First-principles data

optB88-vdW predicts that MgCd3In2Bi2 in Fmmm has a computed band gap of 0.00 eV.
DFT (r2SCAN) gives Ba₃SrZn₂Bi₂Sb₂ in #6 a volume of 36.4 Å³/atom.
MACE-MPA-0+D3(BJ) (machine-learned potential) predicts that HfPt₃S₈ (hafnium platinum sulfide) in #164 (+3% biaxial strain in the (0001) plane) has an energy relative to the unstrained cell of 20.53 meV/atom and a mean in-plane stress, positive in tension of 5.647 GPa.
DFT (PBEsol) gives PtPd₂NiGe₂ (platinum palladium nickel germanide) in #115 a computed band gap of 0.00 eV.